Simulation summary

Within PBE, monoclinic AlIn5N4AsP (Cm) is found to have a theoretical density of 5.774 g/cm3, an average distance from each atom to its closest neighbor of 2.180 Å, an a-axis lattice constant of 13.96 Å, a cell length b of 3.651 Å, a length of lattice vector c of 8.957 Å and a conventional unit cell angle β of 106.0 deg.